| Compound | System | Functional | Remark | ⁶⁷Zn NMR quadrupolar coupling parameter C_Q [MHz] | Quadrupolar asymmetry parameter ηQ |
|---|---|---|---|---|---|
| low-density amorphous structure of InGaZnO₄ at 5.53 grams per cubic centimetre | Zn atom (bonded to 4 O; 3.53 Å from the defect) at interstitial H (charge -1; as H on metal; nearest metals In at 1.9 Å, In at 2.3 Å, Ga at 3.2 Å, In at 3.2 Å and In at 3.3 Å) | DFT-r2SCAN | such values missed their lab check; a learned potential made the glass; usually not the lowest form at this charge | 27.7 | 0.53 |